bare SrO-terminated tetragonal SrTiO3(001) after adsorption of 7.4 HF per nm², 1.21 nm² cell | r2SCAN+rVV10 (remark: a rebuilt layer, which a real surface needn't reach; from a provisional projection) | H-O ICOHP (avg.), added H attached to 1 O -9.26 eV | avg. H-O bond order from ICOBI, added H on 1 O 0.73
initially bare rutile GeO2(110), after adsorbing 3.7 HCl per nm², 1.07 nm² cell | r2SCAN+rVV10 (remark: from a provisional projection; sensitive to the slab's thickness) | H-O ICOHP (avg.), added H attached to 1 O -8.78 eV | avg. H-O bond order from ICOBI, added H on 1 O 0.72
hydroxylated α-Al2O3(1-102), with 4.1 terminal OH and 4.1 bridging OH per nm², after adsorbing 6.6 HCl per nm², 1.22 nm² cell | r2SCAN+rVV10 (remark: a rebuilt layer, which a real surface needn't reach; from a provisional projection; the starting surface has a lower form) | H-O ICOHP (avg.), added H attached to 1 O -8.88 eV | avg. H-O bond order from ICOBI, added H on 1 O 0.73